First-principles data

We ran r2SCAN+D3(BJ) on the (100) facet of Li2KF3 (space group I4/mmm) (film thickness 7.5 Å) and found that its surface energy is 0.65 J/m².
We ran PBEsol on ordered BaNiSi0.25Ge1.75 (space group Cm) and found that its density is 6.576 g/cm³, its mean distance to the nearest neighbour is 2.611 Å, its lattice constant a is 9.138 Å, its lattice constant b is 8.437 Å, its lattice constant c is 8.947 Å and its β of the conventional cell is 104.8 °.
We ran HSE06 on the (110) surface of wolframite-type ScNbO4 (space group P2/c) (11.0 Å film) and found that its electron affinity is 2.98 eV.
When RuNi5Co2Ge2Si6 (space group P1) is calculated with HSE06 (remark: doubtful: it includes the strain energy of another functional's geometry), the energy of mixing from CoNi3GeSi3 and CoRu3GeSi3 in the R3 structure is -7.207 meV/atom.
When the (001) facet of CaSr6Ba2 (space group C2/m) (film thickness 11.9 Å) is calculated with r2SCAN+SOC, the calculated band gap is 0.00 eV.
We ran HSE06 on the (100) surface of Pb2SnSSe2 (space group Imm2) (8.5 Å film) and found that its mean distance to the nearest neighbour is 2.734 Å, its distance between the film's outermost nuclei is 6.608 Å and its shortest distance between two atoms is 2.598 Å.
We ran rSCAN on ordered ZnGeSb0.5P1.5 (space group C2) (remark: doubtful: it includes the strain energy of another functional's geometry) and found that its energy of mixing from ZnGeP2 and ZnGeSb2 in the I-42d structure is 42.82 meV/atom.
In experiments on undoped ZnS (6H, P63mc), the band gap is 3.84 eV. When a Ge-on-S substitution (site 1 of 3) in 6H-ZnS (space group P63mc) (1-in-24 replacement) is calculated with HSE06 (remark: doubtful), the calculated widest gap near the Fermi level is 1.143 eV, the net spin moment of the cell is 0.500 μB and the largest spin moment on one atom is 0.153 μB.
When the (100) facet of Sn3O4 (space group Pbam) (film thickness 7.3 Å) is calculated with PBEsol, the surface energy is 0.25 J/m².
When the (001) facet of TaBa2N3 (space group C2/c) (film thickness 19.7 Å) is calculated with MACE-MPA-0 (machine-learned potential), the surface energy is 0.60 J/m².
We ran EV93 on the (001) facet of NiY2N2 (space group I4/mmm) (film thickness 11.9 Å) and found that its density of states within about 0.2 eV of the Fermi level is 0.406 states/eV per atom.
When a Ti-on-Zr substitution (14-fold site) in AlZr3N (space group Cmcm) (1-in-18 replacement) is calculated with optPBE-vdW, the substitution energy is 0.35 eV.
We ran HSE03+SOC on the (110) facet of NiSbAs (space group Pmn21) (film thickness 8.9 Å) and found that its density of states within about 0.2 eV of the Fermi level is 0.165 states/eV per atom.
When HgCd2SSe2 (space group Cmc21) is calculated with r2SCAN, the hole mass (harmonic mean over directions) is 0.234 m_e.
We ran r2SCAN on a neutral Mn vacancy (site 1 of 2) in Pd12Mn3Sb (space group P4/mmm) (calculated in a cell of 32 atoms) and found that its density of states within about 0.4 eV of the Fermi level is 0.710 states/eV per atom, its spin polarisation near the Fermi level is -10.63 %, its net spin moment of the cell is 26.06 μB and its largest spin moment on one atom is 4.316 μB.
We ran r2SCAN on a Bi-on-Ti substitution in Ni4Ti3 (space group R-3) (1-in-12 replacement) (remark: doubtful: the cells may differ in a second way, such as a distortion that only some of them made, so their differences needn't come from the stated change) and found that its substitution energy is 1.36 eV.
When ScYSb2 (space group P-3m1) is calculated with r2SCAN, the density of states within about 0.2 eV of the Fermi level is 0.171 states/eV per atom and the mean Fermi velocity is 4.907 10⁵ m/s.
We ran HSE12s on the (10-10) surface of TlNO2 (space group P3121) (6.4 Å film) and found that its ionization energy is 6.15 eV.
When the (0001) surface of Mg2YAs2 (space group P-3m1) (13.7 Å film) is calculated with optB88-vdW, the calculated band gap is 0.00 eV.
When a Zn-on-Co substitution in InCoMn2 (space group F-43m) (1-in-8 replacement) is calculated with PBEsol+DMFT, the largest lasting moment of a d shell in the paramagnet is 3.642 μB and the largest instantaneous moment of a d shell is 3.781 μB.
When In2Cd4CuNaS8 (space group Amm2) is calculated with SevenNet-l3i5 (machine-learned potential), the bulk modulus is 50 GPa.
When the (100) surface of Pd8SbP2 (space group C2/m) (7.1 Å film) is calculated with LDA (remark: doubtful: it includes the strain energy of another functional's geometry), the surface energy is 1.60 J/m².
We ran optB88-vdW on the (110) facet of Sn2Pb3SeTe4 (space group I4/mmm) (film thickness 6.3 Å) and found that its electron affinity is 3.66 eV.
We ran PBEsol on the (110) facet of Pt5Ru (space group P4/mmm) (film thickness 5.8 Å) (remark: doubtful) and found that its density of states within about 0.2 eV of the Fermi level is 1.453 states/eV per atom.
When Au5Cr3 (space group Cmmm) is calculated with r2SCAN (remark: not the ground state), the magnetic moment is 1.61 μB per atom.
We ran r2SCAN+rVV10 on a Pd-on-Mg substitution in spinel VMg2O4 (1-in-16 replacement) (remark: doubtful: the run may have ended in a false, metastable or unconverged electronic or spin state) and found that its density of states within about 0.4 eV of the Fermi level is 0.242 states/eV per atom.
When a F-on-O substitution (next to 4 Gd) in Ti2Gd2O7 pyrochlore (1-in-28 replacement) is calculated with SevenNet-l3i5 (machine-learned potential), the substitution energy is 0.49 eV.
We ran PBEsol on Sn4NiCo (space group R-3m) (remark: without LO-TO splitting) and found that its highest zone-center phonon is 202 cm⁻¹.
When Ru3Nb5 (space group P4/mmm) is calculated with HISS, the density of states within about 0.4 eV of the Fermi level is 0.682 states/eV per atom.
When ordered Ba0.75Ca0.25RuO3 (space group Amm2) is calculated with PBEsol, the volume is 12.3 Å³ per atom.
When Ga3PAs2 (space group C2) is calculated with r2SCAN, the shortest distance between two atoms is 2.370 Å.
When a neutral Bi-on-Te antisite (site 3 of 3) in BiSn4Te5 (space group R-3m) (30-atom simulation cell, with respect to the elemental phases) is calculated with HSE06 (remark: doubtful: it includes the strain energy of another functional's geometry), the formation energy is 0.08 eV.